Calculated properties

Compound; System; Method; Remark; Result
cuprite cuprous oxide; N substitutional on O (NO), net spin 1 μB at charge 0 and 0 μB at charge -1; HISS; such values missed their lab check; "Eem for electron capture at q = 0 (vertical, if radiative) 1.83 eV; E_abs for electron photoemission to the conduction band from q = -1 (vertical) 2.08 eV; vertical optical emission energy, defect to valence band, charge -1 before capture 0.78 eV; vertical excitation energy from the VBM to the defect level, initial charge state 0 1.02 eV"
amorphous oxide with a metal composition of In:Ga:Zn = 4:1:1; "O atom (bonded to 2 In and 1 Ga; 2.55 Å from the defect) at interstitial H (charge -1; as H on metal; nearest metals Ga at 1.6 Å, In at 2.0 Å, In at 3.1 Å, In at 3.3 Å and In at 3.4 Å)"; HSE06 on r2SCAN geometries; "such values missed their lab check; a learned potential made the glass; usually not the lowest form at this charge; includes a lasting rearrangement of the glass"; ¹⁷O C_Q 5.18 MHz
a-Ga-Zn-O (cation ratio Ga:Zn = 2:1); "O atom (bonded to 2 Ga and 1 Zn; 3.31 Å from the defect) at an O vacancy holding two H (charge 0; as two H on metals; the missing O was bonded to 2 Ga and 2 Zn; nearest metals Ga at 2.2 Å, Ga at 2.4 Å, Zn at 2.5 Å, Zn at 2.6 Å and Ga at 3.6 Å)"; LAK on r2SCAN geometries; "such values missed their lab check; a learned potential made the glass"; ¹⁷O C_Q 4.80 MHz
cubic yttrium oxide; O–H complex (O_i–H_i), charge -1, C1 symmetry; DFT-r2SCAN; -; "H···O distance from the defect H atom to the nearest acceptor it points toward 1.484 angstrom; O–H bond length at the defect 1.004 angstrom; net μ_spin 0 Bohr magnetons"